At the PBEsol level, a (100) slab of Hf3Si (~11 Å thick) shows a density of states N(E) averaged over approximately EF ± 0.2 eV of 0.904 states/eV per atom.
According to PBEsol, the (110) surface of YAgCu [I4mm] (7.5 Å film) has a density of states N(E) averaged over approximately EF ± 0.2 eV of 0.693 states/eV per atom.
At the HSE06 level, the (100) surface plane of FeIr2Ni [I-4m2, #119] (5.5 Å thin film) shows a density of states N(E) averaged over approximately EF ± 0.2 eV of 0.401 states/eV per atom, a degree of spin polarisation around EF of -22.40 % and a largest local spin magnetic moment μ_spin of 3.556 μ_B.
At the MS-PBEl level, a (100) slab of Nb2Se (~14 Å thick) shows a density of states N(E) averaged over approximately EF ± 0.2 eV of 0.487 states/eV per atom.
At the r²SCAN level, the (110) surface plane of GaInLa2 [Fm-3m, #225] (10.8 Å thin film) shows a density of states N(E) averaged over approximately EF ± 0.2 eV of 0.747 states/eV per atom.
According to HSE12s, cobalt ditelluride (CoTe2) [C2/m, #12] has a density of states N(E) averaged over approximately EF ± 0.2 eV of 0.266 states/eV per atom.
At the PBEsol level, the (10-10) surface plane of Se2Y3 [R-3c, #167] (7.9 Å thin film) shows a density of states N(E) averaged over approximately EF ± 0.2 eV of 0.835 states/eV per atom.
According to rev-vdW-DF2, the (110) surface plane of Ge2Ru3Ta [P4/mmm, #123] (8.5 Å thin film) has a density of states N(E) averaged over approximately EF ± 0.2 eV of 0.403 states/eV per atom.